compound	symmetry	system	method	remark	result
boundary diffusion of B in hcp Ru along the (10-13)[1-210] symmetric tilt boundary	-	-	r2SCAN	this method missed its lab check	E_a along [1-210], with any defect formation energy included 2.27 eV; E_a along [30-3-2], with any defect formation energy included 3.46 eV; activation energy difference relative to bulk diffusion, along the easiest direction 0.52 eV; Q_gb − Q_v + E_seg (minimum over directions, E_seg < 0 for segregation) -1.46 eV
corundum (aluminum oxide)	-	La-for-Al substitution complexed with an interstitial H atom, charge state 0, total spin 1/2, approximate point group C1	PBEsol on HSE06 geometries	this charge is never the stable one	spin population summed over all Al atoms 0.03 electrons; spin population summed over all H atoms 0.61 electrons; spin population summed over all La atoms 0.00 electrons; spin population summed over all O atoms 0.36 electrons
vacuum-separated Hf0.5Zr0.5O2 (-111) slab containing 6 cation layers and constructed from the monoclinic structure (space group P21/c)	-	alternating Hf and Zr layers, bare, 2 In and 1 V_O per 44 Å² cell with In substituted for Hf, dopants in the second cation layer	LDA on r2SCAN+rVV10 geometries	not checked against measurements; includes a move of the O vacancy to the surface	ΔE_sol per In, C-type In2O3 → m-HfO2 0.688 eV per In; change in E_vac(dopant side) − E_vac(far side) due to doping -0.69 eV
amorphous SiO2 with 4.1 OH per nm²	-	band of the N-C stretch of CH3 bonded to N (mixed with the N-C stretch of CH2 bonded to C and N; C-C stretch of CH3 bonded to C; the 2nd highest in wavenumber of 3 such; 2 modes per cell) at the reacting site after the step O-H* + Hf(NEtMe)4 → O-Hf(NEtMe)3* + HNEtMe, 1.5 nm² cell	r2SCAN+rVV10	such values missed their lab check in r2SCAN+rVV10; one small patch, and a learned potential made the glass; the product may have lower forms	mean harmonic wavenumber weighted by IR intensity 1126 cm-1
gas-phase proton-transfer reaction WCl4F2 + HF → WCl3F3 + HCl	-	-	CCSD(T)//ωB97X-D3(BJ)	the same calculation in ωB97M-V missed its lab check on transition metals' reaction enthalpies	molar reaction enthalpy Δ_rH at T = 298 K -26.3 kJ/mol
4H-silicon carbide	-	Ga-for-Si substitution complexed with a Sc-for-Si substitution, 4H polytype, charge -1, spin 1/2, on the hexagonal site of Si and the quasi-cubic site of Si, about Cs symmetry, nucleus: Si with 4 C at 1.87 to 1.89 Å, 4.51 Å from the atom with the most spin, mean of 2 alike	HSE06	the isotropic part lacks core polarization	Si-29 contact hyperfine constant -4.26 MHz; ²⁹Si dipolar hyperfine coupling T (A∥ = a_iso + 2T) -1.97 MHz
amorphous GaZnO_x (Ga/Zn = 1/2)	-	Zn atom (bonded to 3 O and 1 H; to 4 O without the defect; 1.97 Å from the defect) at an O vacancy holding two H (charge 0; as two H on metals; the missing O was bonded to 1 Ga and 3 Zn; nearest metals Ga at 1.8 Å, Zn at 2.1 Å, Zn at 2.2 Å, Zn at 3.1 Å and Zn at 3.2 Å)	r2SCAN	such values missed their lab check; a learned potential made the glass; includes a lasting rearrangement of the glass	⁶⁷Zn quadrupolar coupling constant C_Q 40.5 MHz; asymmetry parameter η of the electric field gradient tensor 0.63
cubic ordered Ga0.875Al0.125As	F-43m, no. 216	Li-for-Ga substitution, ordered alloy, 24g Wyckoff site, 4-fold As coordination, average bond length 2.46 Å	DD-RSH-CAM	-	nearest-neighbour Li–As distance, charge state -1 2.39 Å; off-center displacement of Li (charge state -1) 0.08 Å; nearest-neighbour Li–As distance, charge state -2 2.40 Å; off-center displacement of Li (charge state -2) 0.06 Å
hydroxylated monoclinic HfO2(001) surface (7.6 bridging OH/nm²)	-	surface Hf atom (bonded to 6 O, and to N of the adsorbate; 1.1 Å below the adsorbate-free surface's top heavy atom) beside the adsorbed product of the step O-Hf(C5H5)(NMe2)2* + H2O → O-Hf(C5H5)(NMe2)(OH)* + HNMe2 (earlier: HfCp(NMe2)3 binds at O-H and loses NMe2 as HNMe2), θ = 0.95 nm⁻²	r2SCAN on r2SCAN+rVV10 geometries	the product may have lower forms	net Bader charge of the hafnium atom in the ground state 2.61 e; Bader charge on core-ionised Hf, counting the hole's positive charge 2.72 e
Co diffusion along the coincidence interface of Cu(111) with two sheets of 2H-MoS2	-	19:12 heterointerface supercell, azimuthal angle 6.6°, misfit strain of -0.2% and -0.2% accommodated in MoS2	r2SCAN+rVV10	the same calculation in r2SCAN missed its lab check; an idealized interface	E_a along [-101], with any defect formation energy included 1.44 eV; E_a along [1-21], with any defect formation energy included 1.44 eV; activation energy difference relative to bulk diffusion, along the easiest direction -0.67 eV; Q_gb − Q_v + E_seg (minimum over directions, E_seg < 0 for segregation) -0.71 eV
GeS2 with an amorphous structure	-	one CH4 molecule, transition state at a single cell's bottleneck: centre to nearest atom of the empty glass 2.3 Å, shortest guest–glass separation H···S 2.63 Å	r2SCAN+rVV10	a learned potential made the glass; the top is approximate, as no saddle converged	highest harmonic frequency of the guest (host atoms fixed) 3160 cm-1; 2nd highest guest harmonic frequency in the frozen-host approximation 3130 cm-1; 3rd highest harmonic normal-mode frequency of the gas species with the glass network fixed 3130 cm-1; rigid-host harmonic frequency ω of guest mode 4 (in descending order of frequency) 3010 cm-1; rigid-host harmonic frequency ω of guest mode 5 (in descending order of frequency) 1530 cm-1; rigid-host harmonic frequency ω of guest mode 6 (in descending order of frequency) 1520 cm-1
CH2OH adsorbed on Mo(321) precovered with 3.0 (CH3)3CN per nm²	-	1.67 nm² cell	rev-vdW-DF2	the layer has a lower arrangement that the search missed; the search may have missed a lower arrangement of the layer	nearest surface Mo distance from adsorbate C 2.33 Å; nearest surface Mo distance from adsorbate O 2.20 Å; longest C–H bond in the adsorbed species 1.11 Å; length of the C–O bond in the adsorbed state 1.48 Å; length of the O–H bond in the adsorbed state 1.00 Å
amorphous InGaZnO4 (quenching rate = 3 K/ps) containing one interstitial O2 molecule	-	-	DD-PBE0	a learned potential made the glass; not checked against measurements; it may sooner change its charge at most sites; a lower hop is often missed; one hop doesn't show how mobile it is; the sites that gave a value needn't be typical	SD of the minimum one-step O2 hopping barrier across sites bordering voids (charge state 0) 0.80 eV
atomic Cl adsorbed on Si-terminated CoSi2(111) precovered with 3.6 N(CH3)2 per nm²	-	1.12 nm² cell	RPBE//rev-vdW-DF2	the same calculation in rev-vdW-DF2 missed its lab check on clean surfaces	adsorbate binding energy (negative = attractive) -2.65 eV; ΔΔE_ads vs. clean surface (positive = weaker binding) 0.09 eV
the aqueous oxidation of the Si-Sb bond of Si(OH)3-SbH2 (a cluster model of antimony-doped silicon) by HO2⁻	-	3 further explicit waters, etchant at 1 mol/L, multistep oxidation	LC-ωPBE-D3(BJ)/SMD//B3LYP-D4	this method missed its lab check	complexation free energy at 25 °C (reactant complex minus separated reactants) -16.3 kJ/mol; activation free energy from the separated reactants to the first transition state (Si–O bond formation) at 25 °C 25.7 kJ/mol; ΔG_IM relative to the sum of the isolated reactants (adduct intermediate, T = 25 °C) 7.7 kJ/mol; TS2 free energy at 25 °C referenced to infinitely separated reactants (Sb-O bond making, Si-Sb and O-O bond breaking, H transfer) 27.1 kJ/mol; relative Gibbs energy of the post-reaction complex (25 °C, separated reactants as zero) -437.3 kJ/mol
PH(ads) → H(ads) + P(ads) on the Mo/Si-terminated (110) surface of the tetragonal phase of MoSi2	-	-	rev-vdW-DF2	not checked against measurements	reaction energy relative to isolated adsorbed species, without coadsorbate interactions -0.72 eV
the reaction SiH3SiH2SiH2* → SiH2SiH2* + SiH3* on Sc/Si-terminated ScSi(010) (axes c < a < b)	-	-	r2SCAN+rVV10//rev-vdW-DF2	the same calculation in rev-vdW-DF2 missed its lab check; an adsorbate has partly split	activation energy from the adsorbed reactant 0.42 eV
intact La–O bond near the amorphous La2O3/amorphous SiO2 interface	-	0.1 Å into the amorphous SiO2 from interface 1, total charge 0, reaction: La-O + H2O → La-OH + H-O	r2SCAN + transition-state theory with a kT/h prefactor	one path at one site in one model; the bonds that change differ from those named; an end point may not be fully relaxed; not checked against measurements	common logarithm of the forward rate coefficient in s⁻¹, with zero-point correction, at 125 °C -21.3; common logarithm of the forward rate coefficient in s⁻¹, with zero-point correction, at 400 °C -7.1; base-10 logarithm of the reverse rate constant (s⁻¹) including zero-point energy at 125 °C 11.0; base-10 logarithm of the reverse rate constant (s⁻¹) including zero-point energy at 400 °C 12.0
cubic ScAl	Pm-3m, no. 221	antisite disorder, S = 0.75, where S = 1 is full order and S = 0 a random alloy, magnetic moments started ferromagnetic	PBEsol	relaxed without spin	approximate percentage of the projected density of states at E_F on Sc atoms 95 %; approximate percentage of the projected density of states at E_F on Al atoms 5 %
tetragonal zirconium silicate	I4_1/amd, no. 141	oxygen divacancy, charge +1, spin 1/2, about C2v symmetry, nucleus: O with 1 Si at 1.65 Å and 2 Zr at 2.15 to 2.29 Å, 1.65 Å from the atom with the most spin, mean of 2 alike	HSE06	-	principal component of A(¹⁷O) with the smallest absolute value 2.33 MHz; intermediate-magnitude principal value of the ¹⁷O hyperfine tensor 2.90 MHz; largest-magnitude principal value of the ¹⁷O hyperfine tensor -11.2 MHz; core-polarization contribution to the ¹⁷O isotropic hyperfine coupling constant 3.50 MHz
amorphous InGaZnO_x (In/Ga/Zn molar ratio 1/1/2)	-	O atom (neighbours Ga at 1.88 Å (which has 4 O), Ga at 1.91 Å (3 O), Zn at 2.01 Å (4 O); 5.33 Å from the defect) at an O vacancy holding one H (charge 0; as H on metal; the missing O was bonded to 2 Ga and 1 Zn; nearest metals Ga at 1.5 Å, Zn at 2.0 Å, In at 3.0 Å, Zn at 3.2 Å and Zn at 3.3 Å)	LAK on r2SCAN geometries	a learned potential made the glass; this form is never the stable one in HSE06	site-projected s spin magnetisation (PAW sphere) 0.011 electrons; p-projected spin density integrated over the atomic PAW sphere 0.050 electrons
gas-phase abstraction V(N(CH3)2)4 + CH3 → V(CH3NCH2)(N(CH3)2)3 + CH4	-	-	ωB97X-D3(BJ)	-	ΔS‡ for the triplet channel referenced to the isolated reactants (T = 298 K, p = 1 bar) -130.3 J/(mol K); ΔZPE‡ relative to separated reactants (triplet path) -1.6 kJ/mol
cubic indium phosphide	F-43m, no. 216	P on the In site complexed with a Sn-for-In substitution, charge +1, Cs symmetry, local vibrational mode: the 2nd highest of 11	r2SCAN	-	harmonic vibrational wavenumber 399 cm-1; harmonic frequency calculated in the 64-atom host supercell with one k-point 397 cm-1
amorphous In-Ga oxide (In:Ga = 1:1)	-	O atom (bonded to 3 Ga; 3.01 Å from the defect) at an O vacancy (charge 0; the missing O was bonded to 1 In and 2 Ga; nearest metals Ga at 1.5 Å, In at 1.6 Å, Ga at 2.6 Å, Ga at 3.3 Å and In at 3.4 Å)	r2SCAN	not checked against measurements; a learned potential made the glass; with the core hole its sign may differ	O 1s BE shift (initial state only) vs. mean O BE of the defect-free film 0.39 eV; O 1s binding energy shift in the initial-state approximation, relative to the same atom without the defect 0.19 eV
baddeleyite (zirconium dioxide)	-	Cl-for-O substitution complexed with a Mg-for-Zr substitution, charge 0, spin 1/2, on the O site with 3 Zr at a mean 2.09 Å, about C1 symmetry, nucleus: O with 2 Zr at 2.14 to 2.15 Å and 1 Mg at 2.33 Å, with the most spin	PBEsol on HSE06 geometries	this charge is never the stable one	¹⁷O Fermi contact term -24.1 MHz; anisotropic ¹⁷O hyperfine coupling constant b (A∥ = a + 2b) -86.9 MHz; nuclear quadrupole coupling constant of ¹⁷O -9.40 MHz; site spin magnetisation (Voronoi-cell integration) 0.573 electrons
amorphous MgAl2O4	-	one H2 molecule, at one cell's bottleneck, in a ring of 2 Al, 2 Mg and 4 O atoms, centred 1.86 Å from the nearest atom of the undisturbed glass, closest contact H to O 1.84 Å	PBE0-D3(BJ) on r2SCAN+rVV10 geometries	not checked against measurements; a learned potential made the glass	E_a for permeation (highest transition state on the easiest route through the glass vs. the free gas) 1.41 eV; E_a for diffusion (highest transition state on the easiest route through the glass vs. the most stable site) 1.53 eV
reaction of the F⁻ anion with Si(OH)3–Ge(SiH3)3 (model compound for SiGe) that cleaves the Si–Ge linkage in water	-	3 additional explicit H₂O, etchant at 1 mol L⁻¹, associative reaction path	r2SCAN-D4/SMD//B3LYP-D4	this method missed its lab check	relative Gibbs energy of the post-reaction complex (25 °C, separated reactants as zero) -57.2 kJ/mol
hexagonal boron nitride	-	Al-for-B substitution complexed with a Si-for-B substitution, at the experimental lattice parameters, charge state +1	r2SCAN	-	Bader effective charge of an individual N atom at a distance of 3.1 Å from the defect center -2.30 e; B Bader charge averaged over 2 atoms located 3.2 Å from the center of the defect 2.21 e; B Bader charge averaged over 4 atoms located 3.4 Å from the center of the defect 2.22 e; B Bader charge averaged over 2 atoms located 3.7 Å from the center of the defect 2.21 e; B Bader charge averaged over 2 atoms located 3.8 Å from the center of the defect 2.22 e; B Bader charge averaged over 2 atoms located 4.1 Å from the center of the defect 2.21 e
elementary step CH2CCHC* + * → CHCCHC* + H* on Rh(100)	-	-	RPBE//rev-vdW-DF2	not checked against measurements	reaction energy relative to isolated adsorbed species, without coadsorbate interactions -0.36 eV
gas-phase ligand exchange via proton transfer RhH(CO)4 + CH3C(O)OH → Rh(CH3C(O)O)(CO)4 + H2	-	-	PW6B95-D3(BJ)//ωB97X-D3(BJ)	the same calculation in ωB97M-V missed its lab check on transition metals' reaction enthalpies	molar reaction enthalpy Δ_rH at T = 298 K 50.2 kJ/mol
MoO2Cl2/diamond(111) with 1 ML of H atop the surface C atoms	-	coverage 1.14 × 10¹⁴ cm⁻², molecular state	rev-vdW-DF2//r2SCAN+rVV10	not checked against measurements; the gap nearly closes, so it's sensitive to the cell and method	electronic adsorption energy ΔE_ads, exothermic negative -0.35 eV
initially adsorbate-free p(2×2) asymmetric-dimer Si(100) slab with F added at an areal density of 13.5 nm⁻²	-	one impact of a neutral 15 eV Ar atom, normal impact, aimed 0.1 Å from the top Si atom, perpendicular distances of the path 1.30 Å to F 0.8 Å above the top and 1.50 Å to F 0.6 Å above the top, slab temperature 0 K, at the largest force on the projectile	r2SCAN molecular dynamics	one trajectory, not a mean	force on the incident particle 21.9 eV/Å; separation between the projectile and its nearest Si neighbour 1.72 Å; depth z of the projectile (z = 0 at the topmost host atom, z > 0 below) -1.63 Å